DFT results

ThHf₂B₆ [P6/mmm]
functional: DFT (r2SCAN)
resistivity at 300 K: 9 μΩ cm